Calculated properties

At the HSE12s level, S substituting for As (next to 4 Ga) in Ga5Al3N6As2 (P3m1) (1 in 6) (remark: doubtful: the cell isn't fully relaxed) shows a density of states within about 0.4 eV of the Fermi level of 0.056 states/eV per atom.